Calculated properties

[HISS] near-interface V_O, monoclinic HfO2(001) on amorphous SiO2, 1.5 Å from interface 1, on the monoclinic HfO2 side (remark: one site in one model; one charge is only metastable; the same calculation in HSE06 missed its lab check): thermodynamic transition level ε(-1/-2) referenced to the valence band maximum of monoclinic HfO2 = 6.81 eV